{"formula": "TlMnZrS3", "sg": "Cmcm", "xc": "r2SCAN", "atomic volume [Å³ per atom]": 22.4}
{"formula": "BiPd8Te2", "sg": "Cm, monoclinic", "xc": "r2SCAN", "density of states at the Fermi level [per eV per atom]": 0.48}
{"formula": "Ba2Rh5Ge4", "sg": "Fmmm", "xc": "r2SCAN", "remark": "metallic, and in good metals electrons carry most of the heat", "ratio of bulk to shear moduli (K/G)": 2.21, "speed of longitudinal sound waves [km/s]": 4.56, "shear-wave speed cs [km/s]": 2.42, "mean sound velocity vm [km/s]": 2.71, "Debye temperature θD [K]": 297, "glass limit of κ_lat [W/(m K)]": 0.71}
{"formula": "VAlCl6", "sg": "C2/c, monoclinic", "xc": "r²SCAN+U+rVV10", "hole eff. mass (b direction) [mₑ]": 6.3, "hole eff. mass (a direction) [mₑ]": 12, "hole effective mass along [001] [mₑ]": 32}